With DFT-r2SCAN, we obtain for the Ca5Si3/silicon (111) metal-semiconductor junction, with interfacial Ga an areal energy density of the interface of 0.34 J/m^2.
With r2SCAN+rVV10, we obtain for L12 VRh3 (110) grown on cubic barium fluoride (111) (remark: this method failed a lab check: work of separation) an ideal work of separation (W_sep) of 1.06 J/m^2.
With DFT-HSE06, we obtain for Pt(311)/GaN(10-10) interface with Se on the N site (impurity sheet density 2.02×10¹⁴ cm⁻²) (remark: a lone dopant may differ; an idealized interface; the same calculation in r2SCAN failed its lab check on Si and Ge) an energy for N-site substitution in the GaN interior with respect to the main interfacial site of 3.20 eV, an energy difference (N site in the 3rd atomic plane of GaN minus main interface site) of 1.18 eV and an energy with respect to the main interfacial site when replacing nitrogen in the first atomic layer of GaN of 0.00 eV.
With DFT-r2SCAN, we obtain for the titanium carbide/O-terminated diamond (001) metal-semiconductor junction an areal energy density of the interface of -4.54 J/m^2.
With DFT-r2SCAN, we obtain for crystalline TiZrC2/hafnium oxide, with 4.5 O/nm² at the interface (remark: a learned potential made the glass; this method failed its lab check) a metal gate effective work function of 3.381 eV.
Calculations on tin (100) on a Sc-terminated scandium diboride (0001) (aluminium diboride type) substrate with r2SCAN+rVV10 yield a separation work of 2.57 J/m^2, a work of adhesion W_ad (at most 2γ_metal) of 1.19 J/m^2, a Young–Dupré contact angle of 0 deg and a vertical distance across the interface of 2.51 angstrom.
With r2SCAN+rVV10 with HSE06 band edges, we obtain for monoclinic yttrium niobate (010) contacted by hexagonal Pt2B (0001) (remark: this method failed a lab check: a barrier's change between two metals on one substrate) an electron Schottky barrier of 1.15 eV and a hole Schottky barrier of 4.04 eV.
Calculations on tetragonal zinc tin arsenide (110) on top of tetragonal AlGaAs2 (100) [zincblende (110)] with DFT-HSE06 (remark: not checked against measurements) yield a valence band step from the substrate to the film of 0.35 eV and a conduction band step from the substrate to the film of -0.75 eV.
With r2SCAN+rVV10 with HSE06 band edges, we obtain for tetragonal AlGaAs2 (112) [zincblende (110)] on top of tetragonal HgCdTe2 (100) [zincblende (110)] a valence band step from the substrate to the film of -0.05 eV and a conduction band step from the substrate to the film of 1.27 eV.
With r2SCAN+rVV10, we obtain for orthorhombic Si2CN4 (100) grown on hexagonal ruthenium (0001) (remark: this method missed its lab check) a total (electronic + ionic) dielectric constant of the film's bulk phase along the interface normal of 5.17 and an electronic contribution to the film material's bulk dielectric constant along the normal of 2.85.
Calculations on cubic ZrMo2 (111) grown on rhombohedral Sr3P2O8 (0001) with r2SCAN+rVV10 yield a minimum atom–atom distance between film and substrate of 2.35 angstrom and an interface dipole (ID) of 4.44 eV.
Calculations on cobalt aluminide (110) on a dimolybdenum carbide (111) (ζ-Fe2N type) substrate with r2SCAN+rVV10 yield a separation work of 3.30 J/m^2, a work of adhesion W_ad (at most 2γ_metal) of 3.30 J/m^2, a Young–Dupré contact angle of 77 deg and a vertical distance across the interface of 1.70 angstrom.
Calculations on zinc (0001) on an aluminum fluoride (01−12) (rhombohedral trifluoride type) substrate with r2SCAN+rVV10 with HSE06 band edges yield an electron Schottky barrier of 1.63 eV.
With r2SCAN+rVV10, we obtain for Pnma Na2S5(110) on Pna21 MgGeN2(010) an ideal work of separation (W_sep) of 0.80 J/m^2, a minimum atom–atom distance between film and substrate of 1.72 angstrom and an interface dipole (ID) of -1.00 eV.
With r2SCAN+rVV10 with HSE06 band edges, we obtain for tetragonal tin monoxide (001) contacted by cubic TbHg (100) (remark: this method failed a lab check: a barrier's change between two metals on one substrate; 4f levels left out) an electron Schottky barrier of -0.12 eV and a hole Schottky barrier of 0.37 eV.
Calculations on trigonal hafnium ditelluride (0001) grown on orthorhombic thallium iodide (010) with r2SCAN+rVV10 yield a minimum atom–atom distance between film and substrate of 3.68 angstrom and an interface dipole (ID) of 0.07 eV.
With a dielectric-dependent hybrid with spin–orbit coupling, we obtain for the LaIn0.5Lu0.5O3/lanthanum scandate heterojunction, strained to LaScO3 (001) a valence band step from the second layer to the first layer of 0.359 eV, a computed energy gap of the first layer of 5.945 eV and a computed energy gap of the second layer of 6.168 eV.
Calculations on crystalline Ag3Ti on amorphous Al2O3 with DFT-r2SCAN (remark: a learned potential made the glass; this method failed its lab check) yield a metal gate effective work function of 4.128 eV.
Calculations on cubic BaMoO3 (100) grown on orthorhombic dicalcium silicide (001) with r2SCAN+rVV10 yield a minimum atom–atom distance between film and substrate of 2.28 angstrom and an interface dipole (ID) of 0.40 eV.
With HSE06 with spin–orbit coupling, we obtain for the Al0.6875Ga0.3125As0.75P0.25/In0.1875Ga0.8125As0.6875P0.3125 heterojunction, strained to GaAs (001) a conduction band step from the first layer to the second layer of -0.151 eV, a valence band step from the second layer to the first layer of -0.375 eV, a computed energy gap of the first layer of 1.913 eV and a computed energy gap of the second layer of 1.386 eV.
Calculations on single-layer lead iodide in contact with cobalt disilicide (110) with r2SCAN+rVV10 with HSE06 band edges (remark: this method failed a lab check: a barrier's change between two contacts, against spectra) yield a hole Schottky barrier of 2.071 eV.
Calculations on VSi2 on Si(001), with segregated Sn with r2SCAN with HSE06 band edges (remark: this method failed its lab check) yield an electron Schottky barrier of 0.63 eV and a hole Schottky barrier of 0.49 eV.
With DFT-r2SCAN, we obtain for the IrGa/H-terminated diamond (110) metal-semiconductor junction an areal energy density of the interface of 0.37 J/m^2.
With r2SCAN with HSE06 band edges, we obtain for the PtIn2/gallium nitride (0001) metal-semiconductor junction (remark: this method failed its lab check) an electron Schottky barrier of 0.97 eV and a hole Schottky barrier of 2.18 eV.
Calculations on PtS2 on WSe2 with HSE06 with r2SCAN's spin-orbit shift yield a computed energy gap of the bottom layer of 1.720 eV and a computed energy gap of the top layer of 2.621 eV.
With r2SCAN+rVV10, we obtain for orthorhombic SrSi6N8 (010) grown on tetragonal platinum(II) sulfide (112) an ideal work of separation (W_sep) of 1.81 J/m^2, a minimum atom–atom distance between film and substrate of 1.71 angstrom and an interface dipole (ID) of -0.21 eV.
Calculations on the gold/indium phosphide (001) metal-semiconductor junction with DFT-r2SCAN yield an areal energy density of the interface of 0.39 J/m^2.
With r2SCAN+rVV10, we obtain for bcc tungsten (100) grown on wurtz-stannite copper zinc silicon sulfide (110) a minimum atom–atom distance between film and substrate of 2.41 angstrom and an interface dipole (ID) of 0.09 eV.
With r2SCAN+rVV10 with HSE06 band edges, we obtain for monoclinic boron carbide (010) contacted by orthorhombic platinum silicide (011) (remark: this method failed a lab check: a barrier's change between two metals on one substrate) an electron Schottky barrier of 2.25 eV and a hole Schottky barrier of 1.54 eV.
With r2SCAN+rVV10 with HSE06 band edges, we obtain for zircon-type hafnium silicate (101) on top of tetragonal CdZnTe2 (100) [zincblende (110)] a valence band step from the substrate to the film of -2.84 eV and a conduction band step from the substrate to the film of 2.92 eV.
Calculations on α-V2C (010) grown on tetragonal copper indium sulfide (101) with r2SCAN+rVV10 (remark: this method failed a lab check: work of separation) yield an ideal work of separation (W_sep) of 2.75 J/m^2.
Calculations on α2-Ti3Al (0001) grown on trigonal calcium iodide (0001) with r2SCAN+rVV10 (remark: this method failed a lab check: work of separation) yield an ideal work of separation (W_sep) of 0.63 J/m^2.